DFT results

1. aqueous [Hg(C2H8N2)2]²⁺, roughly tetrahedral, singlet, ligand bound by 4 amine N; ligand, in any protonation state: ethylenediamine: ωB97M-V/SMD//B3LYP-D4 with no outer waters Hg partial atomic charge (IAO) 1.36 e, mean intrinsic atomic orbital charge per ethylenediamine ligand 0.32 e, IAO charge on the most positive H 0.343 e